Crystal; Space group; System; Theory; Strain energy Es [meV/atom]; Average in-plane stress (tensile positive) [GPa]
AgBiO3; R-3; -0.8% biaxial strain in the (0001) plane; DFT-PBEsol; 0.983; -1.349